Simulation summary

Task: estimate the r2SCAN result for the (210) surface plane of Ba1 Pt1 Si1 (space group P2_13, #198).
Answer: E_vac − EF 3.0 eV